Computed values

At the DFT-PBEsol level, MgYAu2 (P6_3/mmc, hexagonal) shows a formation energy of -0.79 eV atom⁻¹.